Calculated properties

When W on In's site in InAl3P4 [P-43m] (an ordered alloy) is calculated with HSE (remark: spin-orbit coupling matters here, and is left out; less sure for a partly filled d or f shell; a charge may not be stable; the host's gap may be too narrow), the (+2/+1) level relative to the valence band maximum is 0.02 eV and the (+2/+1) level's depth below the conduction band minimum is 2.38 eV.